At the r²SCAN on HSE06 geometries level, substitutional oxygen in cubic diamond (C) (charge +1, spin 1/2, about C3v symmetry, nucleus: C with 4 C at 1.54 to 1.55 Å, 2.52 Å from the atom with the most spin, mean of 6 alike) (remark: in a test radical the isotropic part was over 25% off the all-electron value) shows a ¹³C Fermi contact term a of 11.4 MHz and a dipolar part of the ¹³C hyperfine interaction, (A∥ − A_iso)/2 of 1.39 MHz.

According to DD-PBE0 on HSE06 geometries, the carbon self-interstitial in 4H-SiC (4H polytype, charge 0, spin 1, about Cs symmetry, nucleus: C with 4 Si at 1.85 to 1.91 Å, 3.75 Å from the atom with the most spin, mean of 4 alike) has a ¹³C Fermi contact term a of 17.4 MHz, a dipolar part of the ¹³C hyperfine interaction, (A∥ − A_iso)/2 of 1.58 MHz and a Voronoi spin population of the atom of 0.033 electrons.